At the HSE06 ΔSCF on r2SCAN+rVV10 geometries level, a Si atom (in C4H12NSi; bonded to 2 H and N, and to Si of the surface) of the adsorbed product of the step Si-H* + SiH2(NEt2)2 → Si-SiH2(NEt2)* + HNEt2 on 2×1-reconstructed Si(100) slab with both atoms of every dimer singly H-terminated (θ = 0.85 nm⁻²) (remark: not checked against measurements; the product may have lower forms) shows a core-level Si 2p3/2 binding-energy shift (relative to Si bonded to 2 H and 2 N in gaseous SiH2(NEt2)2) of -1.22 eV.
According to transition-state theory on PBE0-D3(BJ) on r2SCAN+rVV10 geometries, one NO molecule in amorphous hydrogenated silicon with 10 at.% hydrogen content (simulated as H12Si108) (remark: not checked against measurements; a learned potential made the glass; the search can miss sites where the gas takes an electron or reacts; for the intact gas, which may also react with the glass; may be too low, as a cell with no path isn't counted; uncertain by an order of magnitude or more; a real film may be far more permeable; in some cells the gas reacts beyond the saddle) has a log10 of the permeability in mol/(m s Pa) (dilute gas, 25 °C, median from one cell) of -37.8, a log10 of the permeability in mol/(m s Pa) (dilute gas, 200 °C, median from one cell) of -29.5 and a log10 of the permeability in mol/(m s Pa) (dilute gas, 400 °C, median from one cell) of -25.3.
At the ωB97M-V//ωB97X-D3(BJ) level, gaseous ZnF (name: zinc monofluoride) shows a Zn 4s AO contribution to the ionized MO (vertical ionization) of 74 %, a F 2p AO contribution to the ionized MO (vertical ionization) of 13 %, a proportion of the orbital vacated on vertical ionisation lying outside the occupied shells of the free atoms of 12 % and a √⟨r²⟩ of the orbital emptied upon vertical ionization of 1.6 Å.
According to r²SCAN, an iridium self-interstitial (Ir_i) in IrSi (iridium monosilicide) (Pnma, no. 62) (remark: the crystal distorts easily, so it may depend on the cell; may depend on the cell's size) has an Ω_rel (supercell size: 192 sites) of 17.8 Å³, a minimum interatomic distance between the defect atom and Si of 2.30 Å and a Bader net charge of the iridium atom forming the defect of -1.78 e.
According to HSE06-D3(BJ)//r2SCAN+rVV10, triethylaluminium adsorbed on a full inhibitor layer of (dimethylamino)trimethylsilane (bound by SiMe3(NMe2) + H* → SiC3H9* + C2H7N; 2.8 per nm²) on amorphous SiO2 with 4.1 OH per nm² (1.45 nm² cell) (remark: not checked against measurements; one patch of a glass that a learned potential made; the slab has a lower form) has a molecular E_ads, negative for exothermic adsorption of -0.75 eV.
According to scalar-relativistic r2SCAN, a free pair of neutral krypton atoms (lowest electronic state found, interaction energy divided by the bare nuclear Coulomb repulsion) (remark: this method missed its lab check on noble gases' repulsion below 80 eV) has a V(r)/[Z₁Z₂e²/(4πε₀r)] at a separation of 0.7 Å of 0.0248, a V(r)/[Z₁Z₂e²/(4πε₀r)] at a separation of 0.8 Å of 0.0176, a V(r)/[Z₁Z₂e²/(4πε₀r)] at a separation of 0.9 Å of 0.0131, a V(r)/[Z₁Z₂e²/(4πε₀r)] at a separation of 1 Å of 0.00993, a V(r)/[Z₁Z₂e²/(4πε₀r)] at a separation of 1.1 Å of 0.00758 and a V(r)/[Z₁Z₂e²/(4πε₀r)] at a separation of 1.2 Å of 0.00581.
At the transition-state theory on optB88-vdW//r2SCAN+rVV10 level, the reaction [C2F3O2]* + Ru(tmm)(CO)3 → [C2F3O2]Ru(tmm)(CO)2* + CO (Ru(tmm)(CO)3 = tricarbonyl(trimethylenemethane)ruthenium) at a full inhibitor layer of CF3COOH (bound by CF3COOH → C2O2F3* + ½ H2; 5.6 per nm²) on clean TiN (100) facet (1.78 nm² supercell, gas pressure 10 Pa) (remark: not checked against measurements; from a constrained structure, not a true saddle; its electronic state is in doubt; the final products' energy is unknown; with estimated vibrations) shows a lg(r_net / s⁻¹) per site, competing pathways excluded, T = 150 °C of -90.9, a lg(r_net / s⁻¹) per site, competing pathways excluded, T = 250 °C of -74.0 and a lg(r_net / s⁻¹) per site, competing pathways excluded, T = 350 °C of -62.5.
According to RPBE, the (10-11)[1-210] symmetric tilt grain boundary in hcp Ru (remark: the same calculation in r2SCAN missed its lab check) has a γ_GB of 0.534 J/m2.
According to r2SCAN+rVV10//rev-vdW-DF2, *CH3NC(CH3)NCH2O + *O → *CH3NC(CH3)NCHO + *OH on Cu(111) (remark: the same calculation in rev-vdW-DF2 missed its lab check) has an E_a relative to separately adsorbed reactants of 0.97 eV.
At the r2SCAN-D4//PBE0-D3(BJ) level, the gas-phase reaction SnMe3(OEt) → SnMe3(OH) + C2H4 (remark: not checked against measurements) shows a reaction enthalpy ΔH_r at T = 298 K of 61.1 kJ mol⁻¹.
At the r2SCAN+rVV10 on rescaled rev-vdW-DF2 geometries level, one fluorine atom incorporated on the aluminum sublattice of Al3Sc at 4.9 Å below the Al/Sc-terminated (111) face (F displaced from the lattice site after relaxation) (remark: the same calculation in rev-vdW-DF2 missed its lab check on pure metals) shows a substitution energy of F for Al (F referenced to gas-phase HF minus ½ H2, Al to solid Al) of 0.93 eV.
According to r²SCAN, H_i migration in bcc niobium (path: the lowest for long-range travel) (remark: an unconfirmed saddle; the same calculation in PBEsol missed its lab check) has a lowest principal value of the elastic dipole difference, saddle point minus orientation-averaged ground state (positive = expansive) of -2.0 eV, an intermediate principal value of the saddle-point elastic dipole tensor relative to the orientation-averaged ground state (positive = expansive) of -1.0 eV and a maximum eigenvalue of the elastic dipole difference P_saddle − ⟨P_gs⟩, with ⟨ ⟩ the average over orientations (positive = expansive) of 3.0 eV.
According to transition-state theory on optB88-vdW//r2SCAN+rVV10, the reaction GaCl3 → GaCl2* + Cl* at a full inhibitor layer of aniline (bound by aniline → C6H6N* + ½ H2; 2.6 per nm²), less one molecule per cell, on bare Mo(110) (1.54 nm² cell, gas at 10 Pa) (remark: not checked against measurements; from a constrained structure, not a true saddle; other bonds change too; the top may be a constrained point on the way into the layer; with estimated vibrations) has a lg(r_net / s⁻¹) per site, competing pathways excluded, T = 150 °C of -4.2, a lg(r_net / s⁻¹) per site, competing pathways excluded, T = 250 °C of -0.8 and a lg(r_net / s⁻¹) per site, competing pathways excluded, T = 350 °C of 1.1.
At the r²SCAN level, a nitrogen–hydrogen defect pair (N_O–H_i) in C-type scandium oxide (charge 0, C1 symmetry, local vibrational mode: the highest of 2, mainly a stretch of N-H) shows a 1D anharmonic fundamental frequency along this mode of 3155 cm-1, an anharmonic v = 0 → 2 transition wavenumber of 6143 cm-1, a ν_anh(0→1) with D replacing H of 2336 cm-1, an anharmonicity-corrected H/D isotopic wavenumber ratio of 1.350 and an anharmonic frequency shift relative to the harmonic value of -4.9 %.
According to HISS, H interstitial in amorphous In-Ga-Zn-O (In:Ga:Zn = 1:3:6) (remark: a learned potential made the glass; not checked against measurements; only 16 of 32 sites gave a value; a larger cell would probably lower r2SCAN's barrier at some sites) has a std. dev. over sites of the lowest single-hop barrier, H from metal to hydroxyl, charge -1 of 0.35 eV.
According to ωB97M-V//ωB97X-D3(BJ), the gas-phase dissociative electron attachment e⁻ + GeMe(OH) → GeMe⁻ + OH (remark: not checked against measurements) has a thermochemical threshold at 0 K of 3.67 eV.
According to LAK on r2SCAN geometries, a Zn atom (bonded to 5 O; 2.49 Å from the defect) at interstitial H (charge -1; as a hydroxyl; nearest metals Zn at 2.4 Å, Ga at 2.4 Å, Zn at 2.5 Å, In at 2.7 Å and In at 2.8 Å) in amorphous form of InGaZnO4 (remark: such values missed their lab check; a learned potential made the glass; metals trap two of the electrons, and in HSE06 such forms are almost never as stable as charge +1) has a C_Q(⁶⁷Zn) of -9.6 MHz.
At the PBEsol + Boltzmann transport with a constant mean free path level, SrRu4Sb12 (Im-3, no. 204) (r2SCAN-optimized geometry) (remark: the same calculation in r2SCAN missed its lab check; may not be converged) shows a Hall carrier density at 295 K from the absolute value of the average Hall coefficient of 0.548 ×10²² cm⁻³ and a μ_H/λ at 295 K (mean free path λ in nm) of 2.29 cm²/(V s).
At the TASK on r2SCAN+rVV10 geometries level, 2H-MoSe2:Nb (P63/mmc, [Nb] = 6.7×10²⁰ cm⁻³, 4.17% of Mo sites) (layered crystal in bulk form, neutral dopant superlattice, r2SCAN+rVV10 cell parameters of the undoped host, SOC excluded) (remark: the same calculation in HSE06 missed its lab check; the sampled k-points may miss some valleys) shows an optical effective mass of the valence-band holes of 1.01 mₑ and an unscreened plasma frequency of 0.959 eV.
According to LDA, polar orthorhombic ZrO2 (space group 29) with cation-site Al at 6.25% and compensating O vacancies on 1.56% of the O sublattice ((001)-oriented film at 0% biaxial strain, single Zr30Al2O63 special quasirandom structure) (remark: not checked against measurements) has a tr(ε^S)/3 (static, relative) of 28.3, an out-of-plane static relative permittivity of the film, strain-clamped of 35.9, a mean optical dielectric constant of 5.37, an ε_11^S (static, a = long axis) of 21.4, a static relative permittivity ε_r along the b axis at constant strain of 27.7 and an ε_33^S (static, polar axis c) of 35.9.
At the PBE0-D3(BJ) level, the gas-phase reaction As(OiPr)3 + NH3 → As(NH2)(OiPr)2 + iPrOH shows an absolute wavenumber of the transition state's imaginary normal mode of 600 cm-1, a d_TS(N-H), breaking bond of 1.145 Å, a d_TS(As-O), breaking bond of 2.200 Å, a forming O-H bond length in the transition state of 1.368 Å and a forming As-N bond length in the transition state of 1.964 Å.
According to r2SCAN + SOC, Nb3Si (I-4) (r2SCAN structure) has an average carrier speed at the Fermi level of 1.72 ×10⁵ m/s.
According to rev-vdW-DF2, *CH3C(CH3)N + *O → *CH3C(CH2)N + *OH on W(110) (remark: not checked against measurements) has a reaction energy with each species adsorbed separately of 0.58 eV.
According to LDA + Landauer transport, the Al-terminated θ-CuAl2(110) / 4 atomic planes of hcp Ti(0001) / Al-terminated θ-CuAl2(110) junction (listed bottom to top, 1:3:1 surface-cell match, strain ≤ 3.7%, close-packed rows parallel) (remark: the same calculation in r2SCAN missed its lab check on sharp joins of pure metals; an idealized interface; its magnetic state is unsure) has a RA product of 3.47 fΩ m², an average reflection probability R of 76.5 % and a Landauer conductance divided by cross-sectional area of 0.2203 ×10¹⁵ S/m².